Calculated properties

crystal  space group  system  functional  result
ordered RuCl2.5Br0.5  Amm2, orthorhombic  (001)-plane biaxial strain: -3%  PBE+D3(BJ)  longest Br–X distance (X = first-shell neighbor) 2.481 Å; strain along the (001) plane normal 2.063 %
Cs2SnBr3I3  Fmm2  -1.2% biaxial strain in the (100) plane  PBE  longest Br–X distance (X = first-shell neighbor) 2.673 Å; strain along the (100) plane normal 1.267 %
Pb3WO5BrCl  Cmcm  -3% biaxial strain in the (010) plane  r2SCAN  longest Br–X distance (X = first-shell neighbor) 3.147 Å; strain along the (010) plane normal 4.733 %
Cs3BrI2  C2/m  at 1.5 GPa  PBEsol  longest Br–X distance (X = first-shell neighbor) 3.696 Å; relative volume variation -8.388 %
Br2Cl3F3  Cm, monoclinic  -2.4% uniaxial deformation along [010]  PBE+D3(BJ)  longest Br–X distance (X = first-shell neighbor) 2.207 Å; average Poisson strain 0.129 %
Cs2Pb2Br3I3  Cmmm  -0.75% biaxial strain in the (010) plane  PBEsol  longest Br–X distance (X = first-shell neighbor) 2.966 Å; strain along the (010) plane normal 0.165 %
BrHgPSr  Pmm2, orthorhombic  -2% uniaxial deformation along [010]  PBE+D3(BJ)  longest Br–X distance (X = first-shell neighbor) 3.215 Å; average Poisson strain -0.016 %
ZrBr4  P2/c  +1.5% biaxial strain in the (001) plane  r2SCAN+D3(BJ)  longest Br–X distance (X = first-shell neighbor) 2.830 Å; strain along the (001) plane normal -0.658 %